Calculated properties

Rb₂TiBrCl₅ in I4mm
functional: GGA-PBEsol
static dielectric constant κ: 8.8

B-type yttria, [100], [010] shear strain component = +1.12%
functional: GGA-PBEsol
static dielectric constant κ: 21.8
experimental value: Y2O3 (Ia-3): static permittivity 15 (gate dielectric)

PbCd₃TeSSe₂ in Cm
functional: GGA-PBEsol
static dielectric constant κ: 14.0

LiCdPO₄ in I-4
functional: r²SCAN
static dielectric constant κ: 6.0

lithium thioantimonate (Li₃SbS₄) in P-43m
functional: r²SCAN
static dielectric constant κ: 6.6

RbCdClBr₂ in P2₁/m, (001) biaxial strain, ε = -0.75%
functional: r²SCAN
static dielectric constant κ: 7.7

ordered K₀.₅Na₀.₅BaBr₃ in R3, (0001) biaxial strain, ε = -1.5%
functional: r²SCAN
static dielectric constant κ: 5.8

calcium squarate (CaC₄O₄) in I4₁/amd
functional: GGA-PBEsol
static dielectric constant κ: 8.0

Be₂CdZn₂Te₅ in I-4m2
functional: GGA-PBEsol
static dielectric constant κ: 10.5

thortveitite (Sc2Si2O7) in C2/m, +0.5% uniaxial strain along [001]
functional: GGA-PBEsol
static dielectric constant κ: 10.5

SrCa₂PbSe₄ in P2/m
functional: r²SCAN
static dielectric constant κ: 19.0

CsBrF₂ in R-3m
functional: r²SCAN
static dielectric constant κ: 6.7

ordered In₀.₂Ga₀.₈P in I-4m2
functional: GGA-PBEsol
static dielectric constant κ: 13.1

ScInWO₆ in P-31c
functional: GGA-PBEsol
static dielectric constant κ: 26.4

Ba₃Mg₃AsP₂H₃ in R3
functional: GGA-PBEsol
static dielectric constant κ: 15.7

Lu₂C₃N₆ in C2/m
functional: GGA-PBEsol
static dielectric constant κ: 11.3

ordered Mg₀.₅Cd₀.₅O in R3m
functional: GGA-PBEsol
remark: doubtful
static dielectric constant κ: 8.7

RbMgN₃O₆ in R3
functional: GGA-PBEsol
static dielectric constant κ: 7.1

1:2 ordered perovskite barium calcium tantalate
functional: r²SCAN+D3(BJ)
static dielectric constant κ: 42.1
experimental value: static permittivity 30 (ceramic, at microwave frequency)

Sr₂ZnO₂Br₂ in C2/m
functional: GGA-PBEsol
static dielectric constant κ: 11.7

Lu2GaAl2N5 in I-4m2
functional: GGA-PBEsol
static dielectric constant κ: 10.9

CuGaSTe in I2₁2₁2₁
functional: r²SCAN
remark: doubtful
static dielectric constant κ: 12.3

Ga₂SiTe in I-42d
functional: r²SCAN
remark: doubtful
static dielectric constant κ: 14.7

ZnCdSSe in Cm
functional: r²SCAN
static dielectric constant κ: 9.3